We ran DFT-HSE06 on a (100)-oriented MnNi5 surface [Cmmm, No. 65] (5.2 Å film) (remark: doubtful) and found that its work function is 4.37 eV.